DFT results

When Co5Cr (Cmmm) is calculated with DFT-r2SCAN, the density of electronic states g(E) within roughly 0.2 eV on either side of the Fermi level is 0.935 states/eV per atom, the spin polarization near EF is -0.12 % and the largest on-site spin moment is 2.054 Bohr magnetons. When SnCoO3 (R-3) (-2% strain applied along the [0001] axis) is calculated with DFT (LDA), the density of electronic states g(E) within roughly 0.2 eV on either side of the Fermi level is 0.896 states/eV per atom, the spin polarization near EF is -99.72 % and the largest on-site spin moment is 2.543 Bohr magnetons. We ran r2SCAN+SOC on MoCo (Pm-3m) (remark: not the ground state) and found that its net magnetization is 1.2 Bohr magnetons per atom. We ran PET-OMat-S (machine-learned potential) on Mg7S5SeTe (R3m) and found that its Hill shear modulus is 16.30 GPa, its VRH-averaged elastic modulus E is 43.96 GPa, its single-crystal elastic constant C11 is 72.26 GPa, its single-crystal elastic constant C12 is 38.87 GPa, its single-crystal elastic constant C13 is 35.53 GPa and its single-crystal elastic constant C33 is 71.93 GPa. We ran DFT-PBEsol on Bi2O2S (Pnnm) ((100)-plane biaxial strain: +0.5%) and found that its strain-induced change in total energy is 0.325 meV/atom and its ⟨σ∥⟩ (tension positive) is 0.783 GPa. We ran DFT-PBEsol on TiW2CuCo8 (P3m1) and found that its formation energy from the elements is -0.1 eV/atom. We ran vdW-DF3-opt2 on ordered Pb2ZnSe2.5Te0.5 (P-3m1) and found that its average volume per atom is 26 Å³/atom. When Al4CuRh3 (Pmmm) is calculated with DFT-r2SCAN, the a-axis length is 2.951 Å, the unit-cell edge length b is 4.219 Å, the c lattice constant is 8.471 Å, the mass per unit volume is 7.561 g/cc and the nearest-neighbor distance averaged over all atoms is 2.574 Å. We ran r2SCAN+D3(BJ) on C8H18N4O6 (P21/c) (remark: doubtful) and found that its me* is 4.88 m_e. When ordered Hg0.5Cd0.5S0.5Te0.5 (R3m) ((0001)-plane biaxial strain: -1%) is calculated with SG4, the softest optical mode frequency at q = 0 (negative if unstable) is 22.84 cm-1. When Xe (Im-3m) is calculated with DFT-r2SCAN (remark: doubtful), the orientationally averaged effective hole mass (harmonic average) is 2.124 m_e. When Ni8N (Fm-3m) is calculated with DFT-HSE06, the calculated band gap Eg is 0.0 eV. We ran optB88-vdW on V2Nb5 (I4/mmm) and found that its density of electronic states g(E) within roughly 0.2 eV on either side of the Fermi level is 1.554 states/eV per atom. We ran mBEEF on MgPb3TeSe3 (Pm) and found that its calculated band gap Eg is 0.6 eV. When Mg3CdBe3S7 (R3m) is calculated with PET-OMAD-S (machine-learned potential) (remark: without LO-TO splitting), the highest phonon wavenumber at q = 0 (without LO–TO splitting) is 622 cm-1. We ran DFT-r2SCAN on Nb2Ru3IrCo2 (Pmm2) (at 15 GPa) and found that its d_max from Ir to its first coordination shell is 2.723 Å and its volumetric strain is -4.630 %.